Crystal & Space group & Theory & Remark & Formation enthalpy [eV per atom] \\
\hline
monoclinic ZnYGaSe2Te2 & C2 & HSE06 & doubtful: it includes the strain energy of another functional's geometry & -0.96 \\